Simulation summary

When an interstitial H defect in the near-interface region of an amorphous Al2O3/monolayer WSe2 stack (0.4 Å into the monolayer WSe2 from interface 2, bonded to 1 O at charge +1, bonded to 1 Al at charge -1) is calculated with r2SCAN+rVV10 (remark: one site in one model; includes a wider rearrangement of the stack; not converged with the cell's size; its depth differs with its charge; the same calculation in HSE06 missed its lab check), the transition level above valence band of monolayer WSe2 (+1/-1) is 1.04 eV.

When a Se vacancy near the interface of h-BN on monolayer WSe2 (1.6 Å into the monolayer WSe2 from interface 1) is calculated with HSE06+D3(BJ) (remark: one site in one model; includes a wider rearrangement of the stack; this method missed its lab check), the transition level above valence band of monolayer WSe2 (0/-1) is 1.26 eV.